| compound | symmetry | functional | direct optical absorption onset E_onset at 1 μm⁻¹ [eV] | calculated excess of the optical onset over the energy gap [eV] | direct optical absorption onset E_onset at 10 μm⁻¹ [eV] | α_direct at λ = 589 nm [per μm] | ideal solar cell efficiency for a 0.5 μm thick absorber with direct absorption only [%] |
|---|---|---|---|---|---|---|---|
| AgZnBr3 | C2/m | r2SCAN+rVV10 shifted to the HSE06 gap | 3.91 | 0.80 | 4.72 | 0.00 | 0.6 |
| Na3Ba2UO6 | C2/m, #12 | r2SCAN+U shifted to the HSE06 gap | 3.91 | 0.45 | 5.51 | 0.00 | 0.2 |
| Ag2AlF5 | Cmcm | r2SCAN shifted to the HSE06 gap | 4.07 | 0.67 | 6.45 | 0.00 | 0.1 |
| ScGaAl2O6 | C2/c, #15 | r2SCAN shifted to the HSE06 gap | 5.93 | 0.29 | 6.66 | 0.00 | 0.0 |
| C7H10AgN3O3 | P-1, #2 | r2SCAN+rVV10 shifted to the HSE06 gap | 3.81 | 0.09 | 5.39 | 0.00 | 0.2 |
| Al10Si2O19 | Pm, #6 | r2SCAN shifted to the HSE06 gap | 6.72 | 0.93 | 7.95 | 0.00 | 0.0 |
| HfAt2O7 | Cmcm | r2SCAN shifted to the HSE06 gap | 4.24 | 0.24 | 4.53 | 0.00 | 0.0 |
| K4TlF5 | I4/m | r2SCAN shifted to the HSE06 gap | 5.73 | 0.10 | 5.73 | 0.00 | 0.0 |
| C13H13N3OS | P2_1, #4 | r2SCAN+rVV10 shifted to the HSE06 gap | 3.02 | 0.02 | 3.04 | 0.00 | 4.3 |
| NaLiGe2Cl6 | R3, #146 | r2SCAN+rVV10 shifted to the HSE06 gap | 4.65 | 0.06 | 4.88 | 0.00 | 0.0 |
| K3B5O8(OH)2 | Fdd2, #43 | r2SCAN shifted to the HSE06 gap | 7.48 | 0.79 | 8.69 | 0.00 | 0.0 |
| KCuIF | P3m1 | r2SCAN+rVV10 shifted to the HSE06 gap | 3.15 | 0.02 | 4.76 | 0.00 | 3.0 |
| C10H10Cl2N2OS | P-1, #2 | r2SCAN+rVV10 shifted to the HSE06 gap | 3.67 | 0.05 | 3.79 | 0.00 | 0.7 |
| NaCaYH6 | P-6, #174 | r2SCAN shifted to the HSE06 gap | 4.67 | 0.49 | 4.72 | 0.00 | 0.0 |
| K3YV2O8 | P-3m1 | r2SCAN shifted to the HSE06 gap | 5.10 | 0.12 | 5.40 | 0.00 | 0.0 |
| HfZrGe2O8 | I-4m2, #119 | r2SCAN shifted to the HSE06 gap | 6.49 | 0.20 | 7.05 | 0.00 | 0.0 |
| Ac3CmZr4O14 | R-3m, #166 | r2SCAN shifted to the HSE06 gap | 5.61 | 0.66 | 6.44 | 0.00 | 0.0 |
| metaarsenic acid (HAsO3) | P2_1/c, #14 | r2SCAN+rVV10 shifted to the HSE06 gap | 5.90 | 0.15 | 6.76 | 0.00 | 0.0 |
| manganese(IV) sulfate (Mn(SO4)2) | C2/m, #12 | r2SCAN+U+rVV10 shifted to the HSE06 gap | 3.18 | 0.07 | 3.18 | 0.00 | 2.8 |
| Ba4AgAuO6 | Cmcm, #63 | r2SCAN shifted to the HSE06 gap | 3.17 | 0.10 | 3.31 | 0.00 | 2.9 |
| CsLiPb2Cl6 | P1 | r2SCAN+rVV10 shifted to the HSE06 gap | 3.94 | 0.20 | 4.21 | 0.00 | 0.0 |
| C9H12N4O3 | P-1 | r2SCAN+rVV10 shifted to the HSE06 gap | 5.22 | 0.03 | 5.27 | 0.00 | 0.0 |
| Th(SO4)(OH)2 | Pnma, #62 | r2SCAN shifted to the HSE06 gap | 7.44 | 0.09 | 7.56 | 0.00 | 0.0 |
| C8H16Cl2N2OPtS | P-1 | r2SCAN+rVV10 shifted to the HSE06 gap | 5.02 | 0.83 | 5.08 | 0.00 | 0.0 |
| C17H12FNO | P-1, #2 | r2SCAN+rVV10 shifted to the HSE06 gap | 3.52 | 0.01 | 3.57 | 0.00 | 1.2 |
| KNiAl2(PO4)3·2H2O | C2/c, #15 | r2SCAN+U shifted to the HSE06 gap | 6.09 | 0.04 | 8.55 | 0.00 | 0.0 |
| IrAsCl2 | P3m1, #156 | r2SCAN+rVV10 shifted to the HSE06 gap | 3.22 | 0.27 | 3.41 | 0.00 | 2.4 |
| BaAgIrF6 | P312, #149 | r2SCAN shifted to the HSE06 gap + SOC | 4.02 | 0.63 | 8.33 | 0.00 | 0.2 |
| K4VCl6 | P4/mnc, #128 | r2SCAN+U+rVV10 shifted to the HSE06 gap | 4.46 | 0.13 | 6.72 | 0.00 | 0.0 |
| Rb4Ca3F10 | I4/mmm, #139 | r2SCAN shifted to the HSE06 gap | 8.35 | 0.09 | 9.58 | 0.00 | 0.0 |
| C19H13N | P-1, #2 | r2SCAN+rVV10 shifted to the HSE06 gap | 3.49 | 0.21 | 3.89 | 0.00 | 1.3 |
| CuPN2 | I-42d | r2SCAN shifted to the HSE06 gap | 3.84 | 0.55 | 4.61 | 0.00 | 0.2 |